[HSE06] Pd5Li (Cmmm): cell volume per atom = 14.5 Å^3/atom
[PBEsol] monoclinic Cu2SiS3 (Cc), +1.5% biaxial strain in the (001) plane: cell volume per atom = 17.4 Å^3/atom
[PBEsol] Li2In2Se3Te (C2): cell volume per atom = 27.3 Å^3/atom
[MS0] CuAg2SbTe4 (Cmmm): cell volume per atom = 24.0 Å^3/atom